DFT results

Crystal	Space group	Case	experimental value	Functional	Phonon-limited basal-plane resistivity at 300 K [μΩ-cm]	Phonon resistivity ρph parallel to c at T = 300 K [μΩ-cm]	Electron-phonon coupling parameter	Electron mean free path λ (300 K) [nm]
Hf2TaW2N5	P3m1	on the lattice of Ti2TaW2N5	-	DFT (r2SCAN)	24.35	152.8	0.301	7.273
Fe2P-type Pd2Si	-	-	resistivity 18.91 μΩ cm (single crystal, in the basal plane, 293 K), resistivity 13.7 μΩ cm (Fe2P type, single crystal, along c, 298 K)	DFT (PBEsol)	22.75	16.32	0.307	10.02
Ca1 Ga1 Si1 Zn2	I-4m2, no. 119	constrained to the CaZn2AlSi lattice	-	DFT (r2SCAN)	8.989	92.30	0.323	14.70
Al1 Ga1 Zr1	P4/nmm, no. 129	-	-	DFT (r2SCAN)	27.14	24.16	0.332	8.200